formula & symmetry & method & result \\
\hline
SrMgAl4 & P6/mmm & r2SCAN & elastic stiffness C11 96.6 GPa; elastic stiffness C12 37.6 GPa; elastic stiffness C13 26.5 GPa; elastic stiffness C33 68.7 GPa; elastic stiffness C44 21.5 GPa \\
VRh4Ga3 & P4/mmm & r2SCAN & number of 4p electrons per gallium atom in filled states 2.1; centre of gravity of the occupied Ga 4p states with respect to the Fermi energy -4.54 eV \\
Ag2HgIBr3 & Cm & r²SCAN+rVV10 & number of 4p electrons per bromine atom in filled states 5.6; occupied Br 4p band centre relative to the VBM -2.65 eV \\
ZnInBr3 & P1 & r²SCAN+rVV10 & calculated direct band gap 3.23 eV \\